Simulation summary

r2SCAN predicts that Y2LaC6 (C2/m) has an interband ε_2 at 0.5 eV of 18, an interband ε_2 at 0.75 eV of 6.2, an interband ε_2 at 1 eV of 2.9, an interband ε_2 at 1.25 eV of 1.6, an interband ε_2 at 1.5 eV of 1.0 and an interband ε_2 at 2 eV of 0.63.